| formula | symmetry | theory | modulus of elasticity in shear [GPa] | modulus of elasticity [GPa] |
|---|---|---|---|---|
| VFe4Co | P3m1 | r2SCAN | 106 | 262 |